First-principles data

a-SiC:H with 42 at.% H (modeled as Si₄₀C₄₄H₆₀), reaction Si-Si + CH3OH → Si-OCH3 + H-Si of one molecule with one Si-Si bond, for a typical Si–Si bond of 2.47 Å, with 3 C and 1 Si neighbors on the attacked atom and 3 C and 1 Si on the leaving atom, whose other bonds make angles of 101°, 110° and 119° with this bond; rev-vdW-DF2 on r2SCAN+rVV10 geometries (remark: not checked against measurements; the glass is a bond-switching model); reactant complex energy with respect to the isolated molecule and the empty glass: 2.05 eV
H-containing amorphous SiOCN (11 at.% H, simulated as Si₄₀O₄₀N₁₈C₁₀H₁₄), reaction Si-C + H2S → Si-SH + H-C of one molecule with one Si-C bond, single representative site, bond length 1.88 Å, nearest neighbors 2 O, 1 N and 1 C for the attacked Si and 2 H and 2 Si for the leaving C, whose other bonds lie at 106°, 106° and 129° to the breaking bond; PBE0-D3(BJ) on r2SCAN+rVV10 geometries (remark: not checked against measurements; the glass is a bond-switching model); reactant complex energy with respect to the isolated molecule and the empty glass: 0.37 eV
Si₄O₅N₂ glass, reaction Si-O + HBr → Si-Br + H-O of one molecule with one Si-O bond, at a typical Si–O–Si linkage of 117°, breaking bond 1.64 Å, target Si bonded to 3 O and 1 N, leaving O to 2 Si; r2SCAN on r2SCAN+rVV10 geometries (remark: not checked against measurements; a learned potential made the glass); reactant complex energy with respect to the isolated molecule and the empty glass: 1.71 eV